{"formula": "an extra Si atom in amorphous Ni55W45", "case": "relaxed from the largest voids, mean over sites", "xc": "DFT (r2SCAN)", "remark": "not checked against measurements; a learned potential made the glass", "formation energy in the Si-rich limit (bulk Si reference) [eV]": -1.07, "solution energy at the transition state of the lowest-barrier hop (bulk Si reference) [eV]": 0.48}
{"formula": "hexagonal La2O3", "sg": "P-3m1", "case": "interstitial O, net spin 1 μB at charge +1 and 0 μB at charge 0", "xc": "DD-r²SCAN", "remark": "one charge is never the lowest (negative U); the host also self-traps holes; from an extrapolated curve; such barriers missed their lab check, and real ones can be far lower", "classical hole-capture energy barrier from the crossing of the configuration-coordinate curves, initial charge 0 [eV]": 0.01, "ΔE_b for h⁺ capture (Marcus), initial charge state 0 [eV]": 0.02}